[RPBE//rev-vdW-DF2] overlayer of OH on Si-terminated CoSi2(111), lateral cell area: 1.12 nm² (remark: not checked against measurements; the surface itself rearranges): integral formation energy per adsorbate at 13.5 nm⁻², H2O(g)/H2(g) references = -0.65 eV
[r2SCAN+rVV10] Cl2 on clean Cu(111), coverage 1.14 per nm², reacted: split into 2 × Cl (on Cu), 1 Cl-Cl bond opened: adsorption energy contribution from nonlocal vdW correlation = -0.31 eV
[HSE06] alpha-As2Se3, Mo_{As} center, Wyckoff position 4e, coordinated by 3 Se at 2.43 Å on average (remark: a lower state may be missing): minimum stable charge state = -1 e
[PBEsol + non-self-consistent spin-orbit coupling on rescaled r2SCAN geometries] tantalum nitride TaN in P-6m2, unsupported nanowire of diameter 0.57 nm with its axis along [10-10], made, 12 atoms per unit cell, composition Ta6N6, T = 300 K, transport along the wire axis (remark: not checked against measurements; run without spin, though it may be magnetic): ballistic conductance Gb with EF shifted by -0.2 eV = 1.48 G₀, ballistic conductance Gb with EF shifted by -0.1 eV = 0.684 G₀, ballistic conductance Gb with EF shifted by +0.1 eV = 0.766 G₀, ballistic conductance Gb with EF shifted by +0.2 eV = 1.57 G₀